1. CrTaF₆ (space group I4/mmm), (101) facet, 2 F termination above F, from the bulk band edges: r²SCAN ionization potential (IP) 4.8 eV
2. CdBeS₂ (space group Pmc2₁), (100) facet, BeS termination above CdS, from the bulk band edges: HSE ionization potential (IP) 6.8 eV
3. La₂SiO₅ (space group C2/c), (10-1) facet, half a plane of O termination above O, from the bulk band edges: r²SCAN ionization potential (IP) 6.1 eV
4. Ca6FeN5 (space group P63/mcm), (11-22) surface, ending in N (out of Ca2N) over N, half a plane of Fe, Ca, 2 Ca, 2 Ca (out of Ca2N) and N, from the bulk band edges: r²SCAN ionization potential (IP) 2.7 eV